First-principles data

formula	system	functional	remark	quadrupole coupling C_Q of ¹⁷O [MHz]	field-gradient asymmetry η
amorphous Ga-Zn oxide (Ga:Zn = 2:1)	O atom (of a hydroxyl; neighbours Ga at 1.85 Å (which has 4 O), Ga at 1.87 Å (4 O); H at 1.053 Å; 1.05 Å from the defect) at interstitial H (charge +1; as a hydroxyl; nearest metals Ga at 2.2 Å, Ga at 2.4 Å, Ga at 2.6 Å, Ga at 3.1 Å and Zn at 3.3 Å)	DFT-r2SCAN	such values missed their lab check; a learned potential made the glass	5.05	0.40
amorphous Ga-Zn oxide (Ga:Zn = 1:2)	O atom (bonded to 1 Ga and 2 Zn; 2.95 Å from the defect) at an O vacancy (charge +2; the missing O was bonded to 1 Ga and 3 Zn; nearest metals Ga at 1.8 Å, Zn at 2.2 Å, Zn at 2.3 Å, Zn at 2.3 Å and Zn at 3.1 Å)	DFT-r2SCAN	such values missed their lab check; a learned potential made the glass	6.00	0.32